Simulation summary

Crystal	Symmetry	System	Functional	Result
NbMoO$_{5}$	#38	at 2 GPa	DFT (LDA)	net spin moment 0.03 μ_B/atom
rutile SnO$_{2}$	#136	+3% biaxial strain in the (100) plane	rigid-ion Morse (force field)	strain energy 20.63 meV atom⁻¹; mean in-plane stress (negative in compression) 8.950 GPa
NpAsTe	#129	-	DFT (LDA)	volume per atom 23.2 A^3/atom
ZrSnSe$_{2}$Te$_{2}$	#164	+1.5% biaxial strain in the (0001) plane	r2SCAN+D3(BJ)	mean density of states in a window of roughly ±0.2 eV centred on E$_{F}$ 0.215 states/eV per atom; strain energy 4.114 meV atom⁻¹; mean in-plane stress (negative in compression) 1.504 GPa